crystal	space group	system	functional	mean radial displacement of the defect's first coordination shell (positive outward) [Å]	maximum host-atom displacement [Å]
Ca₃Ag₈Ga	No. 8	V_Ca[0] center (next to 12 Ag, 3 Ca and 1 Ga), 36-atom simulation cell	r2SCAN	-0.122	1.286
TaW3S7Se	Pm	neutral Se-on-S antisite (site 2 of 7), 24-atom cell	r²SCAN+D3(BJ)	0.026	0.028